orthorhombic monostrontium ruthenate (Cmcm, #63) by r2SCAN+DMFT at 600 K, paramagnetic, with an assumed rate for phonons -> ρ_DMFT(600 K) 3952 μΩ·cm, thermopower at 600 K from DMFT 51 μV K⁻¹